Computed values

DFT-HSE06 gives an interstitial N atom (Nᵢ) in 3R-MoS₂ (space group No. 160) a shortest N–S bond length, q = -1 of 1.65 Å.